Simulation summary

[B2GP-PLYP-D3(BJ)//ωB97X-D3(BJ)] electron ionization of gaseous TiH with loss of a neutral hydrogen atom to leave Ti⁺ + 2e⁻ (remark: not checked against measurements): thermodynamic threshold (T = 0 K) = 8.92 eV